Task: estimate the TPSS result for Al3NiCo2 in P4/mmm, no. 123 (in the unit cell of Co2PtAl3).
Answer: density of states within about 0.2 eV of the Fermi energy 0.376 states/eV per atom

Q: What does MS-PBEl give for Pt2CuAl2 in P3m1?
A: The density of states within about 0.2 eV of the Fermi energy is 0.453 states/eV per atom.

Task: estimate the r²SCAN result for AuLiBa2As2 in P-6m2, no. 187 ((10-10) in-plane biaxial strain of +2%, no out-of-plane cell relaxation).
Answer: density of states within about 0.2 eV of the Fermi energy 0.024 states/eV per atom, energy relative to the unstrained structure 7.220 meV per atom and direction-averaged in-plane stress σ_ip (positive for tension) 2.021 GPa

Q: What does PBEsol give for SnCu2MgTe4 in P-42m, no. 111?
A: The density of states within about 0.2 eV of the Fermi energy is 0.146 states/eV per atom, the arithmetic mean of the Voigt and Reuss shear moduli is 16.89 GPa, the polycrystalline Young's modulus (Hill) is 45.43 GPa, the elastic stiffness constant C11 is 62.82 GPa, the elastic stiffness constant C12 is 41.67 GPa and the elastic stiffness constant C13 is 41.34 GPa.